Relaxed structures from a DFT study of interstitial O at the coincidence interface of Si-terminated NiSi2(111) with N-terminated TiN(111)

They can include metastable forms and reference structures, such as a clean host or a free molecule. Learned potentials proposed many of the starting structures, and made any amorphous part.

A periodic cell (N48Ni36OSi72Ti36), relaxed in r2SCAN with the first 45 atoms held:
193
Lattice="9.52 3.2978 0 -7.616 6.5957 0 -0.0159 -0.3525 24.9285" pbc="T T T"
Ti 0.306 1.656 19.233
Ti 2.287 3.661 19.218
Ti -0.454 4.377 19.205
Ti -3.348 4.911 19.335
Ti -6.318 5.461 19.349
Ti 3.211 0.944 19.36
Ti -2.504 2.222 19.355
Ti 8.033 2.756 19.421
Ti 5.094 3.204 19.421
Ti 4.212 5.913 19.357
Ti 1.45 6.527 19.365
Ti -1.447 7.036 19.392
N 1.895 2.041 20.399
N -0.888 2.814 20.391
N 1.159 4.834 20.39
N 4.813 1.485 20.456
N 6.697 3.858 20.46
N -1.688 5.34 20.525
N 0.177 7.631 20.457
N 0.099 0.089 20.561
N -3.789 3.319 20.61
N 3.753 4.257 20.557
N -4.71 5.871 20.609
N 3.059 7.093 20.62
Si -4.98 4.329 21.495
Si 1.004 1.163 21.707
Si -1.187 4.036 21.697
Si 2.369 4.491 21.696
Si 6.536 4.207 22.139
Si 0.58 7.601 22.135
Si -3.011 7.752 22.138
Ni -3.132 3.182 22.677
Ni -4.908 6.486 22.681
Ni 2.627 6.594 22.68
Ni 0.74 3.223 22.897
Ni 8.427 3.162 22.915
Ni 4.562 3.312 22.918
Ni -1.251 6.493 22.939
Si -1.142 2.089 23.432
Si 2.664 2.154 23.442
Si 0.696 5.419 23.445
Si 6.453 2.124 23.494
Si -3.08 5.336 23.52
Si 4.481 5.473 23.521
Si 2.723 8.744 23.526
Si -3.087 3.556 0.053
Si -4.925 6.838 0.055
Si 2.667 6.906 0.056
Si 0.759 3.56 0.175
Si 4.535 3.613 0.193
Si 8.421 3.571 0.188
Si -1.173 6.815 0.206
Ni 2.672 2.418 0.905
Ni -1.189 2.476 0.894
Ni 6.464 2.465 0.896
Ni 0.792 5.787 0.894
Ni 2.699 9.071 0.945
Ni -3.076 5.722 0.957
Ni 4.544 5.807 0.952
Si 2.66 4.645 1.647
Si -1.133 4.663 1.645
Si 0.743 1.379 1.661
Si -4.966 4.672 1.724
Si 6.45 4.669 1.663
Si -3.051 7.937 1.678
Si 0.772 7.971 1.654
Si 2.664 2.443 3.234
Si -1.163 2.459 3.22
Si 6.466 2.454 3.235
Si 0.769 5.752 3.215
Si 2.658 9.067 3.245
Si -3.077 5.746 3.259
Si 4.567 5.781 3.252
Ni 0.731 1.379 3.985
Ni 2.674 4.638 3.956
Ni 6.471 4.649 3.986
Ni -4.985 4.681 4.046
Ni -1.134 4.656 3.955
Ni -3.052 7.941 4.009
Ni 0.758 7.943 3.966
Si -3.047 3.556 4.721
Si 0.754 3.56 4.766
Si 4.588 3.562 4.775
Si 8.369 3.552 4.77
Si -1.14 6.828 4.761
Si 2.647 6.833 4.774
Si -5.003 6.892 4.813
Si -1.149 4.59 6.349
Si 2.68 4.637 6.297
Si -5.027 4.704 6.349
Si 0.747 7.894 6.304
Si -3.071 7.961 6.343
Si 0.638 1.416 6.429
Si 6.54 4.687 6.398
Ni -3.132 3.616 6.943
Ni 8.354 3.438 7.027
Ni 0.795 3.614 7.025
Ni -1.151 6.811 7.038
Ni 4.589 3.557 7.055
Ni 2.642 6.803 7.069
Ni -5.024 6.925 7.111
Si -3.093 5.812 7.795
Si 6.438 2.422 7.859
Si 2.663 2.545 7.936
Si 0.733 5.743 7.937
Si 4.547 5.728 7.851
Si 2.642 8.99 7.881
Ni -1.165 2.436 8.271
Si -3.08 3.621 9.149
Si 8.356 3.375 9.338
Si 0.675 3.58 9.339
Si -1.18 6.843 9.392
Si 4.603 3.563 9.5
Si 2.583 6.693 9.495
Si -5.149 7.071 9.513
Ni -3.164 6.008 10.035
Ni 6.458 2.352 10.115
Ni 4.665 5.754 10.136
Ni 0.454 1.475 10.19
Ni 2.669 2.7 10.233
Ni 0.577 5.706 10.227
Ni 2.583 8.871 10.17
Si -1.546 2.29 10.537
Si -4.858 4.678 10.511
Si 4.548 1.508 11.225
O -1.723 3.684 11.35
Si 0.507 7.774 11.262
Si 6.411 4.134 11.423
Si -1.465 5.284 11.421
Si 2.298 3.784 12.214
Si 0.389 1.595 12.325
Si -6.213 5.458 12.333
Si 4.308 6.029 12.287
N 4.758 1.574 13.012
N 0.201 7.677 13.038
N 0.239 -0.008 13.149
N 1.896 2.226 13.147
N 6.674 3.819 13.141
N 3.767 4.454 13.069
N -1.774 5.452 13.132
N 3.081 7.138 13.107
N 1.154 4.796 13.172
N -0.743 2.526 13.307
N -3.846 3.176 13.28
N -4.801 5.968 13.268
Ti 6.417 2.08 14.188
Ti -2.155 3.719 14.18
Ti -0.167 5.983 14.187
Ti -3.107 6.522 14.181
Ti -1.278 0.976 14.379
Ti 3.617 2.645 14.352
Ti 5.467 4.813 14.417
Ti 1.622 8.185 14.389
Ti 1.721 0.532 14.527
Ti 0.688 3.285 14.456
Ti -4.943 4.359 14.515
Ti 2.602 5.478 14.46
N -0.575 4.355 15.541
N -1.486 7.071 15.492
N 3.32 1.023 15.596
N 0.382 1.574 15.645
N -2.475 2.121 15.579
N 7.988 2.663 15.585
N 5.163 3.183 15.584
N 2.33 3.781 15.611
N -3.352 4.874 15.564
N 1.334 6.562 15.589
N -6.274 5.448 15.658
N 4.201 5.972 15.66
Ti 4.848 1.563 16.829
Ti 2.015 2.131 16.845
Ti -0.883 2.667 16.816
Ti 1.039 4.916 16.81
Ti -1.82 5.432 16.753
Ti 0.106 7.642 16.835
Ti 0.088 -0.076 16.875
Ti -3.735 3.209 16.85
Ti 6.723 3.756 16.858
Ti 3.898 4.337 16.864
Ti -4.633 5.975 16.856
Ti 2.942 7.105 16.879
N 0.712 3.239 17.992
N -2.14 3.81 18.039
N 1.661 0.471 18.066
N -1.247 1.04 18.079
N 6.433 2.122 18.14
N 3.611 2.624 18.083
N -4.983 4.333 18.106
N 5.47 4.855 18.114
N 2.644 5.426 18.066
N -0.204 6.021 18.06
N -3.05 6.524 18.093
N 1.655 8.195 18.117

A periodic cell (N48Ni36OSi72Ti36), relaxed in r2SCAN with the first 45 atoms held:
193
Lattice="9.52 3.2978 0 -7.616 6.5957 0 -0.0159 -0.3525 24.9285" pbc="T T T"
Ti 0.306 1.656 19.233
Ti 2.287 3.661 19.218
Ti -0.454 4.377 19.205
Ti -3.348 4.911 19.335
Ti -6.318 5.461 19.349
Ti 3.211 0.944 19.36
Ti -2.504 2.222 19.355
Ti 8.033 2.756 19.421
Ti 5.094 3.204 19.421
Ti 4.212 5.913 19.357
Ti 1.45 6.527 19.365
Ti -1.447 7.036 19.392
N 1.895 2.041 20.399
N -0.888 2.814 20.391
N 1.159 4.834 20.39
N 4.813 1.485 20.456
N 6.697 3.858 20.46
N -1.688 5.34 20.525
N 0.177 7.631 20.457
N 0.099 0.089 20.561
N -3.789 3.319 20.61
N 3.753 4.257 20.557
N -4.71 5.871 20.609
N 3.059 7.093 20.62
Si -4.98 4.329 21.495
Si 1.004 1.163 21.707
Si -1.187 4.036 21.697
Si 2.369 4.491 21.696
Si 6.536 4.207 22.139
Si 0.58 7.601 22.135
Si -3.011 7.752 22.138
Ni -3.132 3.182 22.677
Ni -4.908 6.486 22.681
Ni 2.627 6.594 22.68
Ni 0.74 3.223 22.897
Ni 8.427 3.162 22.915
Ni 4.562 3.312 22.918
Ni -1.251 6.493 22.939
Si -1.142 2.089 23.432
Si 2.664 2.154 23.442
Si 0.696 5.419 23.445
Si 6.453 2.124 23.494
Si -3.08 5.336 23.52
Si 4.481 5.473 23.521
Si 2.723 8.744 23.526
Si -3.085 3.586 0.052
Si -4.926 6.868 0.053
Si 2.668 6.936 0.054
Si 0.76 3.596 0.174
Si 8.421 3.607 0.188
Si 4.534 3.651 0.191
Si -1.172 6.851 0.205
Ni -1.185 2.516 0.894
Ni 2.674 2.455 0.903
Ni 6.46 2.506 0.892
Ni 0.791 5.826 0.892
Ni 4.546 5.849 0.946
Ni 2.7 9.107 0.944
Ni -3.075 5.76 0.955
Si -1.133 4.706 1.649
Si 2.662 4.689 1.639
Si 0.769 8.014 1.646
Si 0.746 1.419 1.655
Si -4.964 4.715 1.723
Si 6.451 4.715 1.657
Si -3.051 7.978 1.677
Si -1.158 2.529 3.221
Si 2.668 2.507 3.23
Si 6.459 2.522 3.229
Si 0.769 5.82 3.212
Si 4.57 5.852 3.247
Si 2.66 9.13 3.241
Si -3.074 5.81 3.258
Ni 2.681 4.711 3.943
Ni 0.738 1.444 3.972
Ni -4.981 4.749 4.046
Ni -1.132 4.729 3.963
Ni 6.471 4.726 3.975
Ni -3.053 8.006 4.01
Ni 0.745 8.018 3.951
Si -3.042 3.631 4.729
Si 0.762 3.631 4.747
Si 8.369 3.629 4.748
Si 4.592 3.634 4.759
Si -1.141 6.901 4.773
Si 2.639 6.914 4.752
Si -5.004 6.962 4.816
Si 2.704 4.746 6.281
Si -3.068 8.05 6.343
Si 0.728 8.007 6.284
Si 0.658 1.515 6.415
Si -1.134 4.674 6.37
Si -5.021 4.795 6.352
Si 6.544 4.793 6.381
Ni 8.356 3.559 6.998
Ni -3.116 3.712 6.955
Ni 0.839 3.711 6.99
Ni 4.616 3.656 7.032
Ni 2.619 6.923 7.034
Ni -1.158 6.916 7.062
Ni -5.022 7.011 7.119
Si 4.547 5.838 7.791
Si -3.095 5.902 7.806
Si 6.45 2.534 7.863
Si 2.716 2.638 7.913
Si 0.723 5.841 7.898
Si 2.618 9.097 7.887
Ni -1.126 2.552 8.257
Si -3.084 3.774 9.189
Si 8.349 3.623 9.284
Si 0.808 3.694 9.279
Si -1.216 6.939 9.447
Si 4.625 3.734 9.508
Si 2.471 6.878 9.456
Si -5.163 7.164 9.514
Ni 4.476 5.961 10.012
Ni 6.487 2.466 10.115
Ni -3.187 6.048 10.053
Ni 0.444 1.635 10.192
Ni 2.721 2.769 10.207
Ni 0.558 5.788 10.18
Ni 2.5 9.024 10.19
Si -4.951 4.798 10.469
Si -1.276 2.951 10.578
Si 4.547 1.553 11.209
O -2.466 2.116 11.347
Si -1.457 5.168 11.33
Si 0.519 7.814 11.267
Si 6.634 3.899 11.617
Si 2.319 3.761 12.205
Si 0.396 1.615 12.324
Si -6.244 5.47 12.341
Si 4.276 6.044 12.251
N 4.775 1.563 13.004
N 3.79 4.449 13.045
N 0.194 7.665 13.038
N -1.777 5.349 13.054
N 3.062 7.145 13.098
N 0.225 0.004 13.157
N 1.903 2.216 13.15
N 1.169 4.777 13.15
N -0.756 2.548 13.292
N 6.717 3.741 13.282
N -4.809 5.958 13.257
N 5.645 6.456 13.282
Ti -0.173 5.941 14.142
Ti -3.104 6.482 14.143
Ti -2.157 3.702 14.205
Ti 3.635 2.621 14.35
Ti -1.194 8.62 14.254
Ti -1.233 0.987 14.431
Ti 5.457 4.82 14.422
Ti 2.601 5.466 14.447
Ti 1.612 8.171 14.396
Ti 1.729 0.526 14.525
Ti 0.698 3.279 14.459
Ti -4.949 4.346 14.504
N -0.573 4.348 15.536
N -1.49 7.036 15.49
N 3.328 1.01 15.59
N 0.391 1.572 15.649
N -2.479 2.111 15.594
N 7.99 2.651 15.607
N 5.161 3.174 15.597
N 2.336 3.774 15.606
N -3.359 4.866 15.558
N 1.331 6.548 15.579
N -6.276 5.44 15.657
N 4.196 5.961 15.659
Ti -1.821 5.428 16.746
Ti 4.841 1.551 16.836
Ti 2.01 2.125 16.842
Ti -0.885 2.667 16.822
Ti 1.038 4.912 16.806
Ti -4.631 5.97 16.849
Ti 0.112 7.627 16.842
Ti 0.089 -0.086 16.88
Ti -3.738 3.205 16.851
Ti 6.72 3.746 16.865
Ti 3.894 4.328 16.867
Ti 2.948 7.097 16.881
N 0.714 3.237 17.992
N -2.142 3.806 18.04
N 1.664 0.467 18.066
N -1.246 1.037 18.082
N 6.433 2.114 18.142
N 3.61 2.619 18.083
N -4.984 4.331 18.106
N 5.469 4.852 18.116
N 2.642 5.423 18.065
N -0.205 6.014 18.06
N -3.05 6.516 18.095
N 1.657 8.189 18.117

A periodic cell (N48Ni36OSi72Ti36), relaxed in r2SCAN with the first 45 atoms held:
193
Lattice="9.52 3.2978 0 -7.616 6.5957 0 -0.0159 -0.3525 24.9285" pbc="T T T"
Ti 0.306 1.656 19.233
Ti 2.287 3.661 19.218
Ti -0.454 4.377 19.205
Ti -3.348 4.911 19.335
Ti -6.318 5.461 19.349
Ti 3.211 0.944 19.36
Ti -2.504 2.222 19.355
Ti 8.033 2.756 19.421
Ti 5.094 3.204 19.421
Ti 4.212 5.913 19.357
Ti 1.45 6.527 19.365
Ti -1.447 7.036 19.392
N 1.895 2.041 20.399
N -0.888 2.814 20.391
N 1.159 4.834 20.39
N 4.813 1.485 20.456
N 6.697 3.858 20.46
N -1.688 5.34 20.525
N 0.177 7.631 20.457
N 0.099 0.089 20.561
N -3.789 3.319 20.61
N 3.753 4.257 20.557
N -4.71 5.871 20.609
N 3.059 7.093 20.62
Si -4.98 4.329 21.495
Si 1.004 1.163 21.707
Si -1.187 4.036 21.697
Si 2.369 4.491 21.696
Si 6.536 4.207 22.139
Si 0.58 7.601 22.135
Si -3.011 7.752 22.138
Ni -3.132 3.182 22.677
Ni -4.908 6.486 22.681
Ni 2.627 6.594 22.68
Ni 0.74 3.223 22.897
Ni 8.427 3.162 22.915
Ni 4.562 3.312 22.918
Ni -1.251 6.493 22.939
Si -1.142 2.089 23.432
Si 2.664 2.154 23.442
Si 0.696 5.419 23.445
Si 6.453 2.124 23.494
Si -3.08 5.336 23.52
Si 4.481 5.473 23.521
Si 2.723 8.744 23.526
Si -3.087 3.546 0.054
Si -4.929 6.829 0.057
Si 2.662 6.899 0.058
Si 0.759 3.553 0.177
Si 4.532 3.607 0.196
Si 8.421 3.561 0.192
Si -1.179 6.803 0.207
Ni 2.669 2.408 0.91
Ni -1.182 2.468 0.9
Ni 6.46 2.451 0.895
Ni 0.784 5.779 0.9
Ni -3.084 5.707 0.955
Ni 4.54 5.804 0.959
Ni 2.697 9.058 0.956
Si 2.655 4.636 1.645
Si 0.745 1.364 1.676
Si -4.969 4.665 1.75
Si -1.141 4.654 1.654
Si 6.451 4.659 1.652
Si -3.056 7.92 1.681
Si 0.768 7.961 1.666
Si -1.16 2.442 3.228
Si 2.66 2.42 3.241
Si 6.461 2.432 3.234
Si 0.76 5.739 3.223
Si -3.085 5.724 3.262
Si 4.564 5.775 3.26
Si 2.656 9.048 3.262
Ni 0.736 1.352 4.011
Ni -1.147 4.645 3.969
Ni 2.67 4.623 3.951
Ni 6.471 4.63 3.961
Ni -3.058 7.912 4.014
Ni 0.748 7.929 3.987
Ni -4.984 4.674 4.091
Si -3.048 3.523 4.739
Si 4.589 3.537 4.743
Si 0.747 3.544 4.758
Si 8.36 3.539 4.784
Si -1.151 6.812 4.789
Si 2.64 6.815 4.778
Si -5.001 6.881 4.877
Si 2.669 4.618 6.285
Si 0.732 7.876 6.325
Si -1.174 4.565 6.364
Si 6.532 4.642 6.362
Si -5.014 4.69 6.4
Si -3.066 7.921 6.354
Si 0.64 1.383 6.464
Ni -3.129 3.535 6.974
Ni 4.596 3.521 7
Ni 0.779 3.593 7.008
Ni 8.331 3.421 7.052
Ni -1.169 6.791 7.086
Ni 2.633 6.777 7.07
Ni -4.997 6.921 7.227
Si -3.088 5.708 7.795
Si 4.542 5.69 7.827
Si 6.442 2.386 7.88
Si 2.662 2.566 7.934
Si 0.708 5.73 7.919
Si 2.606 8.965 7.875
Ni -1.153 2.376 8.325
Si -3.06 3.474 9.223
Si 0.56 3.603 9.3
Si 4.646 3.531 9.352
Si 8.31 3.468 9.418
Si 2.544 6.715 9.457
Si -1.171 6.762 9.516
Si -5.273 7.222 9.587
Ni -3.095 5.582 10.007
Ni 4.549 5.61 10.128
Ni 0.419 1.552 10.21
Ni 6.428 2.347 10.153
Ni 2.611 3.144 10.183
Ni 0.668 5.654 10.223
Ni 2.6 8.929 10.166
Si -4.971 4.507 10.443
O -3.99 7.183 10.709
Si -1.455 2.593 10.777
Si 0.535 7.76 11.249
Si 4.492 1.907 11.325
Si -1.341 4.94 11.342
Si 6.452 4.245 11.41
Si 0.424 1.597 12.335
Si 2.305 3.816 12.255
Si -6.192 5.451 12.315
Si 4.314 6.026 12.292
N 4.757 1.628 13.038
N -1.762 5.35 13.02
N 0.206 7.677 13.025
N 0.256 -0.003 13.145
N 6.687 3.839 13.128
N 3.774 4.468 13.116
N 3.083 7.138 13.11
N 1.905 2.238 13.153
N -0.762 2.557 13.243
N 1.156 4.804 13.197
N -3.834 3.179 13.265
N -4.79 5.962 13.252
Ti -0.186 5.981 14.146
Ti -3.085 6.5 14.108
Ti 6.436 2.094 14.186
Ti -2.158 3.722 14.212
Ti -1.27 0.987 14.368
Ti 3.612 2.659 14.392
Ti 5.478 4.818 14.415
Ti 1.628 8.19 14.379
Ti 1.733 0.528 14.527
Ti 0.679 3.283 14.462
Ti -4.939 4.355 14.513
Ti 2.596 5.496 14.479
N -0.574 4.362 15.54
N -1.49 7.067 15.458
N 3.331 1.017 15.588
N 0.383 1.579 15.631
N -2.471 2.117 15.583
N 7.99 2.67 15.576
N 5.168 3.188 15.589
N 2.324 3.786 15.619
N -3.35 4.886 15.554
N 1.325 6.568 15.585
N -6.27 5.449 15.653
N 4.204 5.975 15.663
Ti -1.818 5.437 16.743
Ti 4.849 1.561 16.823
Ti 2.009 2.131 16.847
Ti -0.883 2.666 16.817
Ti -3.734 3.214 16.85
Ti 1.036 4.917 16.811
Ti -4.626 5.978 16.849
Ti 0.106 7.643 16.822
Ti 0.085 -0.073 16.863
Ti 6.723 3.761 16.86
Ti 3.899 4.344 16.868
Ti 2.946 7.117 16.885
N 0.712 3.24 17.992
N -2.138 3.813 18.036
N 1.662 0.47 18.062
N -1.246 1.04 18.079
N 6.433 2.124 18.138
N 3.611 2.624 18.08
N -4.982 4.336 18.106
N 5.472 4.858 18.115
N 2.641 5.431 18.066
N -0.206 6.025 18.058
N -3.047 6.524 18.091
N 1.653 8.198 18.115

A periodic cell (N48Ni36OSi72Ti36), relaxed in r2SCAN with the first 45 atoms held:
193
Lattice="9.52 3.2978 0 -7.616 6.5957 0 -0.0159 -0.3525 24.9285" pbc="T T T"
Ti 0.306 1.656 19.233
Ti 2.287 3.661 19.218
Ti -0.454 4.377 19.205
Ti -3.348 4.911 19.335
Ti -6.318 5.461 19.349
Ti 3.211 0.944 19.36
Ti -2.504 2.222 19.355
Ti 8.033 2.756 19.421
Ti 5.094 3.204 19.421
Ti 4.212 5.913 19.357
Ti 1.45 6.527 19.365
Ti -1.447 7.036 19.392
N 1.895 2.041 20.399
N -0.888 2.814 20.391
N 1.159 4.834 20.39
N 4.813 1.485 20.456
N 6.697 3.858 20.46
N -1.688 5.34 20.525
N 0.177 7.631 20.457
N 0.099 0.089 20.561
N -3.789 3.319 20.61
N 3.753 4.257 20.557
N -4.71 5.871 20.609
N 3.059 7.093 20.62
Si -4.98 4.329 21.495
Si 1.004 1.163 21.707
Si -1.187 4.036 21.697
Si 2.369 4.491 21.696
Si 6.536 4.207 22.139
Si 0.58 7.601 22.135
Si -3.011 7.752 22.138
Ni -3.132 3.182 22.677
Ni -4.908 6.486 22.681
Ni 2.627 6.594 22.68
Ni 0.74 3.223 22.897
Ni 8.427 3.162 22.915
Ni 4.562 3.312 22.918
Ni -1.251 6.493 22.939
Si -1.142 2.089 23.432
Si 2.664 2.154 23.442
Si 0.696 5.419 23.445
Si 6.453 2.124 23.494
Si -3.08 5.336 23.52
Si 4.481 5.473 23.521
Si 2.723 8.744 23.526
Si -3.072 3.549 0.054
Si -4.91 6.828 0.059
Si 2.679 6.901 0.06
Si 0.778 3.552 0.177
Si 4.551 3.601 0.194
Si 8.439 3.567 0.192
Si -1.153 6.805 0.207
Ni 2.692 2.406 0.911
Ni -1.167 2.474 0.901
Ni 6.483 2.458 0.897
Ni 0.808 5.776 0.903
Ni 4.56 5.793 0.948
Ni -3.053 5.71 0.964
Ni 2.716 9.064 0.956
Si 0.764 1.373 1.672
Si 2.679 4.634 1.654
Si -4.943 4.657 1.722
Si -1.112 4.655 1.671
Si 6.473 4.663 1.662
Si -3.028 7.925 1.684
Si 0.789 7.96 1.663
Si 2.701 2.422 3.241
Si 6.499 2.439 3.239
Si -1.129 2.451 3.231
Si 0.8 5.736 3.228
Si 4.599 5.759 3.249
Si -3.036 5.72 3.269
Si 2.691 9.051 3.258
Ni 0.769 1.368 4.003
Ni -4.946 4.647 4.038
Ni -1.093 4.641 4.001
Ni 2.707 4.618 3.966
Ni 6.508 4.641 3.983
Ni -3.011 7.916 4.019
Ni 0.785 7.929 3.98
Si -3.014 3.537 4.755
Si 0.796 3.543 4.795
Si 4.631 3.542 4.765
Si 8.402 3.539 4.772
Si -1.103 6.809 4.803
Si 2.682 6.815 4.77
Si -4.963 6.854 4.797
Si -4.97 4.65 6.344
Si 2.743 4.616 6.305
Si -3.02 7.914 6.35
Si 0.773 7.874 6.321
Si 0.686 1.394 6.444
Si -1.095 4.544 6.42
Si 6.587 4.665 6.394
Ni 8.391 3.423 7.028
Ni 4.656 3.52 7.037
Ni -3.083 3.575 6.992
Ni 0.884 3.59 7.073
Ni -1.118 6.788 7.103
Ni 2.683 6.781 7.055
Ni -4.981 6.852 7.083
Si 2.752 2.46 7.846
Si -3.059 5.761 7.821
Si 6.499 2.404 7.89
Si 0.779 5.719 7.947
Si 4.6 5.697 7.851
Si 2.66 8.962 7.873
Ni -1.12 2.387 8.275
Si -2.993 3.588 9.249
Si 0.723 3.507 9.39
Si 8.356 3.474 9.363
Si 2.622 6.702 9.445
Si 4.675 3.508 9.479
Si -1.175 6.837 9.501
Si -5.093 6.914 9.457
Ni 2.796 2.412 10.072
Ni 6.546 2.388 10.144
Ni 4.689 5.703 10.121
Ni -3.122 5.856 10.061
Ni 0.487 1.446 10.174
Ni 0.585 5.695 10.221
Ni 2.575 8.859 10.162
Si -4.88 4.613 10.522
Si -1.371 2.599 10.706
O 1.887 4.103 10.802
Si -2.958 8.025 11.193
Si -1.451 4.974 11.346
Si 0.53 7.767 11.283
Si 6.504 4.26 11.388
Si 0.403 1.599 12.309
Si -6.225 5.457 12.316
Si 4.292 6.039 12.269
Si 2.181 3.921 12.38
N 4.775 1.555 12.988
N 1.893 2.307 13.048
N 3.715 4.47 13.027
N 0.193 7.669 13.046
N 0.241 0.011 13.138
N 6.679 3.848 13.11
N -1.768 5.331 13.051
N 3.064 7.141 13.109
N -0.767 2.559 13.24
N -4.81 5.971 13.243
N -3.854 3.174 13.26
N 1.093 4.86 13.283
Ti -3.109 6.497 14.134
Ti 6.413 2.095 14.179
Ti -2.177 3.718 14.218
Ti -0.222 5.996 14.189
Ti 3.637 2.629 14.323
Ti -1.285 0.988 14.356
Ti 5.471 4.815 14.4
Ti 1.612 8.197 14.387
Ti 1.719 0.518 14.525
Ti 0.649 3.27 14.497
Ti -4.946 4.356 14.5
Ti 2.596 5.514 14.518
N -1.501 7.074 15.477
N 3.322 1.023 15.573
N 0.376 1.577 15.627
N -2.484 2.112 15.579
N 7.981 2.672 15.576
N 5.155 3.186 15.57
N 2.327 3.779 15.608
N -0.584 4.36 15.556
N -3.361 4.88 15.559
N 1.318 6.573 15.6
N -6.274 5.456 15.651
N 4.203 5.975 15.66
Ti 4.844 1.563 16.809
Ti 2.014 2.136 16.839
Ti -0.89 2.661 16.818
Ti -3.749 3.211 16.846
Ti 6.715 3.756 16.847
Ti 1.035 4.919 16.824
Ti -1.825 5.431 16.754
Ti -4.628 5.979 16.844
Ti 0.107 7.645 16.835
Ti 0.081 -0.059 16.862
Ti 3.895 4.334 16.862
Ti 2.945 7.122 16.886
N 0.71 3.235 17.991
N -2.143 3.81 18.039
N 1.662 0.472 18.059
N -1.254 1.039 18.081
N 6.429 2.124 18.138
N 3.61 2.623 18.078
N -4.981 4.339 18.108
N 5.468 4.855 18.113
N 2.644 5.432 18.064
N -0.21 6.027 18.061
N -3.052 6.525 18.091
N 1.652 8.203 18.117
